Computed values

[r2SCAN+rVV10] Ta(NtBu)(NEt2)3 adsorbed on a free monolayer of MoS2, coverage 0.72 per nm², intact: closest nonbonded contact between adsorbate H and surface S = 2.72 angstrom, maximum adsorption-induced Ta–N bond length change = -0.013 angstrom
[LAK on r2SCAN geometries] amorphous Ga-Zn oxide (Ga:Zn = 1:5), Zn atom (bonded to 4 O; 3.61 Å from the defect) at interstitial H (charge -1; as H on metal; nearest metals Zn at 1.6 Å, Zn at 1.8 Å, Zn at 1.9 Å, Zn at 3.3 Å and Zn at 3.4 Å) (remark: such values missed their lab check; a learned potential made the glass; usually not the lowest form at this charge): ⁶⁷Zn quadrupole coupling constant (C_Q) = 16.6 MHz
[r2SCAN+rVV10] Mo_2/θ-TaN(0001) with 1 ML NH occupying the next N sites, lowest form found, unreacted with the surface (remark: this method missed its lab check; rests on an intact structure that is metastable against reacting with the surface; the program warned about an electronic state; the slab's magnetism may be an artefact; an idealized termination): island binding energy per atom with respect to well-separated adatoms (> 0 if bound) = 0.09 eV, single-atom removal energy, referenced to an isolated adatom on the surface = 0.18 eV, energy per atom above the bulk-metal reference = 3.13 eV, cluster binding energy per atom with respect to atoms in vacuum (> 0 if bound) = 2.85 eV
[r2SCAN+rVV10] H-covered InN(0001)-2×2 with N adatoms, reaction In(CH3)3(g) + H* → In(CH3)2* + CH4(g) (exchange with a surface group; the molecule's C atom bonds to the surface group's H atom, and the rest of the molecule stays on the surface) at a surface N adatom, 1.30 nm² cell (remark: not checked against measurements): adsorption energy before reaction, E(adsorbed) − E(separated) = -0.82 eV, energy change on going from the separated reactants to the separated products = -0.85 eV, pre-desorption reaction energy, from separated reactants to adsorbed products = -1.10 eV, desorption energy E_des (gaseous product) = 0.25 eV
[one-shot HSE06 on r2SCAN+rVV10 orbitals and geometries] substrate-free (100) film of beta-Ga2O3 (C2/m) made up of 6 cationic layers, indexed on a 12.2 × 3.0 × 5.8 Å cell, 2×1 cell, with 1 × (O added as a peroxide) on each face per 35 Å² cell (remark: not checked against measurements): surface energy γ (mean of both faces, relative to the crystal and free O2 at 0 K) = 1.1 J/m², energy relative to the bulk β (C2/m) phase and free O2 at 0 K = 206.7 meV per cation, ΔE per O added as peroxide (from bare film + O2, ΔE < 0 favourable) = 1.293 eV, ionisation potential shift relative to the clean slab (measured from the bulk valence band maximum, averaged over the two faces) = 0.62 eV
[r2SCAN ΔSCF on r2SCAN+rVV10 geometries] pristine W(110), Cl atom (in Cl3Hf; bonded to Hf, and to W of the surface; one of 2 alike) of the adsorbed product of the step HfCl4 → HfCl3* + Cl*, coverage 0.88 per nm² (remark: not checked against measurements; the product may have lower forms): Cl 2p3/2 CLS vs. Hf-bonded Cl in gas-phase HfCl4 (WF of the adsorbate-free surface added) = -2.07 eV, Cl 2p3/2 XPS shift due to initial-state effects, relative to Hf-bound Cl in HfCl4 vapor, after adding the work function of the surface without adsorbate = 0.54 eV, final-state relaxation contribution to the Cl 2p3/2 chemical shift from chlorine bonded to hafnium in the free HfCl4 molecule, vacuum-referenced by adding the adsorbate-free surface's work function = -2.61 eV
[transition-state theory on ωB97M-V//r2SCAN+rVV10 with a CCSD(T) cluster correction] mono-H-terminated Si(111), one H per top-layer Si, etch step (*Si)SiH(OH)2 → *SiH + Si(OH)2(g) (Si(OH)2 leaving), 1.15 nm² cell (remark: r2SCAN+rVV10 missed its lab check on barriers): log10 of the rate constant of the barrier-crossing step at 25 °C, with k in s⁻¹ = -25.4, log10 of the rate constant of the barrier-crossing step at 250 °C, with k in s⁻¹ = -8.9, log10 of the rate constant of the barrier-crossing step at 600 °C, with k in s⁻¹ = -0.2
[HSE06] hydrogen interstitial (H_i) in amorphous In-Zn oxide with In:Zn = 1:5, 150-atom sample no. 5, Fermi level at the conduction band minimum, against ½H2 (remark: a learned potential made the glass; not checked against measurements; the trap may ionise in a larger cell; includes a lasting rearrangement of the glass): formation energy E_f at the most favorable site for OH with two neighboring trapped electrons at charge -1 = 0.49 eV
[binary-encounter-Bethe (BEB) theory on Hartree-Fock orbitals with an ωB97M-V threshold] gaseous ZnCl(OAc), name: (acetato)chlorozinc (remark: not checked against measurements): total cross section for ionization by electron impact at 100 eV = 12.1 Å², total cross section for ionization by electron impact at 200 eV = 10.3 Å², total cross section for ionization by electron impact at 500 eV = 6.52 Å², total cross section for ionization by electron impact at 1000 eV = 4.11 Å²
[rev-vdW-DF2] reaction Al(Me-amd)* → Al* + Me-amd* on Ru(10-15), Me-amd: N,N'-dimethylacetamidinate (remark: this method missed its lab check): barrier height from the adsorbed reactant to the transition state = 0.32 eV
[HSE06-D3(BJ)//r2SCAN+rVV10] amorphous SiO2 with 4.1 OH per nm², reaction O-[C5H13O2Si]* + MoO2Cl2 → O-MoOCl2(O[C5H13O2Si])* at a full inhibitor layer of trimethoxy(propyl)silane (bound by Si(nPr)(OMe)3 + H* → SiC5H13O2* + CH4O; 2.8 per nm²), 1.45 nm² cell (remark: not checked against measurements; one patch of a glass that a learned potential made; the slab has a lower form): apparent barrier (transition state vs. separated reactants) = 0.82 eV, energy barrier with respect to the adsorbed state = 1.30 eV, reaction energy from the separated reactants to the adsorbed products = -0.35 eV
[rev-vdW-DF2 on r2SCAN+rVV10 geometries] organosilicate glass (SiCOH) with 25% of the bridging O atoms replaced by CH2 (Si32C16O48H32 supercell), reaction Si-C + H2 → Si-H + H-C of one molecule with one Si-C bond, at one 1.88 Å bond picked for a low transition state, with the attacked Si bonded to 1 O and 3 C, and the leaving C to 2 H and 2 Si at angles of 107°, 108° and 117° to the bond (remark: the same calculation in r2SCAN+rVV10 missed its lab check on reaction energies; the glass is a bond-switching model): energy change on reaction, starting from the free gas and the gas-free glass (negative when favoured) = 0.40 eV
[binary-encounter-Bethe (BEB) theory on Hartree-Fock orbitals with an ωB97M-V threshold] gaseous MoO(NMe2)2, name: bis(dimethylamido)oxomolybdenum (remark: not checked against measurements; Hartree-Fock's electronic state may differ from DFT's): total cross section for ionization by electron impact at 8 eV = 0.497 Å², total cross section for ionization by electron impact at 10 eV = 1.11 Å², total cross section for ionization by electron impact at 12 eV = 1.99 Å², total cross section for ionization by electron impact at 15 eV = 3.63 Å², total cross section for ionization by electron impact at 20 eV = 7.85 Å², total cross section for ionization by electron impact at 30 eV = 14.4 Å²
[r2SCAN-D4/SMD//B3LYP-D4] aqueous cleavage of the Si-C bond of Si(OH)3-C2H5 (a cluster model of a low-k film, as made or after a plasma) by OH⁻, 3 further explicit waters, etchant at 1 mol/L, associative path (remark: this method missed its lab check): ΔG‡(25 °C, largest rise from reactants or any earlier minimum) = 134.7 kJ mol⁻¹, log10 k (Eyring, per bond, k in s⁻¹, 25 °C, 1 M etchant) = -10.8
[DD-r2SCAN] HfZrO4 in Pc, N on O's site next to Si on Hf's site, an ordered alloy, in its lowest form at each charge (remark: not checked against measurements): lowest principal value of the elastic dipole tensor for q = -1, E_F = E_VBM (positive = expansive) = 8.6 eV, median eigenvalue of P_ij for q = -1 and E_F = E_v (positive = lattice expansion) = 10.6 eV, highest principal component of the elastic dipole tensor, P_max (charge state -1, Fermi level at the valence band maximum, positive for expansion of the host) = 15.8 eV
[r2SCAN+rVV10] hydroxyl-covered monoclinic HfO2(-111) with OH densities of 2.3 nm⁻² (terminal) and 2.3 nm⁻² (bridging), N atom (bonded to H and 2 C) of intact adsorbed imidazole, coverage 0.76 per nm²: length of the N–H bond = 1.01 angstrom, smallest bond length d(N–C) = 1.34 angstrom, d_max(N–C) = 1.38 angstrom, vertical distance above the highest heavy atom of the adsorbate-free surface = 2.4 angstrom
[r2SCAN+rVV10//rev-vdW-DF2] Al–Br bond cleavage in adsorbed Al(N(CH3)2)Br to give adsorbed Al(N(CH3)2) and Br on Al/Sc-terminated Al3Sc(111) (remark: the same calculation in rev-vdW-DF2 missed its lab check): barrier height from the adsorbed reactant to the transition state = 0.42 eV
[DD-PBE0 on HSE06 geometries] 4H-SiC, Cr replacing Si, 4H polytype, charge -2, spin 2, on the quasi-cubic site of Si, about C3v symmetry, nucleus: Cr with 4 C at 2.05 to 2.07 Å, part of the defect and with the most spin: net spin within the atom's Voronoi cell = 3.286 electrons
[r²SCAN] a-InGaZnO4 at a low density of 5.53 g/cm³, Zn atom (bonded to 4 O; 3.50 Å from the defect) at an O vacancy holding one H (charge +1; as H on metal; the missing O was bonded to 1 In, 1 Ga and 1 Zn; nearest metals Zn at 1.9 Å, In at 2.1 Å, Ga at 2.7 Å, Zn at 3.4 Å and Zn at 3.4 Å) (remark: such values missed their lab check; a learned potential made the glass; includes a lasting rearrangement of the glass): ⁶⁷Zn quadrupole coupling constant (C_Q) = 31.0 MHz, electric field gradient asymmetry parameter = 0.57
[B2GP-PLYP-D3(BJ)//ωB97X-D3(BJ)] gaseous Mo(PhEt)⁻, doublet, anion of: (ethylbenzene)molybdenum: quartet–doublet electronic energy gap (E_Q − E_D) = 0.50 eV
[ωB97M-V//ωB97X-D3(BJ)] gaseous W(PF3)3⁻, anion of: tris(trifluorophosphine)tungsten: GS spin multiplicity = 2
[PBEsol ΔSCF on r2SCAN+rVV10 geometries] bare β-Si3N4(0001), surface Si atom (bonded to 3 N, and to Cl of the adsorbate; 0.3 Å below the adsorbate-free surface's top heavy atom) beside reacted BCl3 (split into BCl2 (on N and Si) and Cl (on Si)), coverage 0.67 per nm² (remark: its lab check passed, but had no case like this; the surface is metastable, as it has a lower form; other products may be lower): E_B(Si 2p3/2) (adsorbate-free surface E_vac = 0, calibrated to one experimental line) = 107.20 eV, Si 2p3/2 binding energy shift relative to the substrate peak = 0.47 eV
[r2SCAN on HSE06 geometries] alpha-GaN, pair made of a N self-interstitial and H at an interstitial site, charge +1, spin 1/2, about C1 symmetry, nucleus: Ga with 4 N at 1.95 to 1.97 Å, 2.91 Å from the atom with the most spin: nuclear quadrupole coupling constant (NQCC) of gallium-69 = -3.88 MHz, net spin within the atom's Voronoi cell = 0.001 electrons
[r2SCAN ΔSCF] amorphous phase of In-Ga-Zn-O with 1:1:4 cation stoichiometry, O atom (of a hydroxyl; neighbours Zn at 1.99 Å (which has 4 O), Zn at 2.04 Å (5 O), Zn at 2.14 Å (5 O); H at 0.984 Å; 0.98 Å from the defect) at interstitial H (charge +1; as a hydroxyl; nearest metals Zn at 2.3 Å, Zn at 2.4 Å, Zn at 2.4 Å, Zn at 2.6 Å and Zn at 2.7 Å) (remark: a learned potential made the glass; includes a lasting rearrangement of the glass; without the cell's charged background, about 0.2 eV higher per unit of positive charge): O 1s XPS binding energy shift vs. the mean over O atoms in the defect-free film = 1.25 eV